Calculated properties

Q: What does RPBE//r²SCAN+rVV10 give for the reaction Sc(CF3COO)3* → Sc vacancy + Sc(CF3COO)3(g) at a top Sc atom (originally bonded to 5 F) on fivefold-coordinated site on ScF3(100) (1.62 nm² supercell) (remark: not checked against measurements; a state may be metastable; includes a rearrangement of the surface; the vacancy's form may be peculiar to r2SCAN+rVV10)?
A: The E_des of the etch product is 3.16 eV.

Q: What does r²SCAN+rVV10 give for the reaction Zr(NMe2)2* + 2 F* → Zr vacancy + ZrF2(NMe2)2(g) at a top Zr atom (originally bonded to 6 F) on β-ZrF4 (-111) facet (1.80 nm² supercell) (remark: not checked against measurements; a state may be metastable)?
A: The E_des of the etch product is 3.00 eV.

Task: estimate the ωB97M-V//r²SCAN+rVV10 result for the reaction Al(dmae)3* → Al vacancy + Al(dmae)3(g) (dmae = 2-dimethylaminoethoxide) at a top Al atom (originally bonded to 3 F and 3 O) on fluorinated α-Al2O3(0001), with 10.2 F per nm² (in a rebuilt form of the surface, 1.37 nm² cell) (remark: not checked against measurements; the surface has many rebuilt forms, and lower ones may exist).
Answer: E_des of the etch product 7.75 eV

Q: What does HSE06-D3(BJ)//r²SCAN+rVV10 give for the reaction CuCl2(TMEDA)* + 2 H* (on O) → Cu vacancy holding 2 H + CuCl2(TMEDA)(g) (TMEDA = tetramethylethylenediamine) at a top Cu atom (originally bonded to 3 O) on bare CuO(111) (1.39 nm² cell) (remark: not checked against measurements; a state may be metastable; another spin state is close in energy; r2SCAN+rVV10 distorts this crystal's cell)?
A: The E_des of the etch product is 2.27 eV.